DFT results

HSE06 (partly with r2SCAN force constants) + T-matrix and Boltzmann transport predicts that the Zr_Si defect in 4H-silicon carbide [No. 186] (4H phase, k-type Si position, uncharged, defect conc. 1E20/cm3, directional avg.) (remark: the same calculation in r2SCAN missed its lab check; from a small supercell, whose images affect the defect strongly) has a lattice thermal conductivity κL at 300 K in the mass-only approximation for defect scattering of 208 W m-1 K-1 and a LTC at 300 K with the defect modelled solely by changes in interatomic force constants of 239 W m-1 K-1.